DFT results

At the DFT-PBEsol level, MgZnPb4Sn2Se4S4 (space group Pm) (pressurized to 4 GPa) shows an atomic volume of 22.8 Å3/atom.

At the DFT (r2SCAN) level, FeRh4Zn2Sn (space group P4/mmm) shows a DOS within ~0.2 eV of E_F of 0.193 states/eV per atom, a spin polarization ratio near the Fermi energy of -18.87 %, a maximum site-projected spin moment of 3.503 μB and an orbital magnetic moment of the most magnetic element of 0.059 μB.

At the DFT-PBEsol level, Pt2Al (space group Pnma) (+2.4% isotropic strain within the (010) plane) shows a computed bandgap of 0.00 eV.

At the HSE06+D3 level, C2H3AgClN (space group P21/m) (pressurized to 1.5 GPa) shows a unit cell dimension a of 3.781 Å, a b of 6.181 Å, a lattice parameter c of 8.940 Å, a density of 2.957 g cm⁻³, an average distance from each atom to its closest neighbor of 1.386 Å and a shortest Ag–neighbor distance in the first coordination shell of 2.044 Å.